First-principles data

The etch step (*Si)(*SiH)2Si(CH3) + HCl(g) → (*Si)(*SiH)SiCl(CH3) + *SiH2 (HCl breaking the Si-Si chain bond) on H/Si(110) at a coverage of one H on every top-layer Si atom (1.25 nm² slab model) was studied in r2SCAN+rVV10, where its length of the new Si-Cl bond in the product equals 2.22 Å and its length of the new Si-H bond in the product equals 1.55 Å.